{"compound": "cubic zinc telluride", "system": "substitutional Ta on the Zn site (Ta_{Zn})", "method": "r2SCAN+rVV10", "remark": "the spin is unsure", "m_loc(Ta), q = 0, PAW-sphere projection [Bohr magnetons]": 1.66, "m_loc(Ta), q = -1, PAW-sphere projection [Bohr magnetons]": 1.21}
{"compound": "monoclinic zirconia", "system": "Ta in an interstitial position (Ta_{i})", "method": "DFT (r2SCAN)", "remark": "the spin is unsure; a lower state may be missing", "m_loc(Ta), q = +2, PAW-sphere projection [Bohr magnetons]": 0.41}
{"compound": "2H-molybdenum disulfide", "system": "Ta in an interstitial position (Ta_{i})", "method": "r2SCAN+rVV10", "remark": "the spin is unsure; a lower state may be missing; this charge state isn't settled", "m_loc(Ta), q = 0, PAW-sphere projection [Bohr magnetons]": 0.20}